1. lithium hexafluoroarsenate (R-3, No. 148), (10-10) plane strained biaxially by +2%: HSE06@PBE calculated smallest direct gap 7.367 eV
2. Sc2Ti2O7 (C2/m, No. 12): HSEsol calculated smallest direct gap 5.442 eV
3. Pb2HgS2Se (P3m1, No. 156): DFT (PBE) calculated smallest direct gap 0.556 eV
4. Mg2ZnCdO4 (P-4m2, No. 115): LAK calculated smallest direct gap 1.998 eV
5. Zn4S3O (Cm, No. 8), (010) plane strained biaxially by -2.4%: HSE06@PBE calculated smallest direct gap 1.977 eV
6. Ga3Al2AsSb4 (Cm, No. 8), (001) plane strained biaxially by -3%: rev-vdW-DF2 calculated smallest direct gap 0.502 eV
7. GeBi4Te7 (P-3m1), at 2 GPa: HSE06@PBE (remark: doubtful: the step to a band edge, which was taken from another method's bands, may not hold here) calculated smallest direct gap 0.584 eV [experiment: GeBi4Te7 (P-3m1) at ambient pressure: band gap 0.22 eV (0 K)]
8. AlBSb2 (P-4m2): r2SCAN0 calculated smallest direct gap 1.343 eV